Simulation summary

Compound  Space group  System  Functional  Remark  Distance from the C atom to its nearest neighbour, O (charge +1) [Å]  Displacement of the C atom from the lattice site (charge +1) [Å]  Distance from the C atom to its nearest neighbour, Hf (charge -1) [Å]  Displacement of the C atom from the lattice site (charge -1) [Å]  Distance from the C atom to its nearest neighbour, Hf (charge -2) [Å]  Displacement of the C atom from the lattice site (charge -2) [Å]
polar orthorhombic hafnium dioxide  Pca21, #29  substitutional carbon impurity at the oxygen site, 4a site, nearest neighbours 4 Hf + 3 O, d_avg = 2.33 Å  DD-RSH-CAM  this charge state isn't settled  1.43  0.45  2.13  0.11  2.08  0.06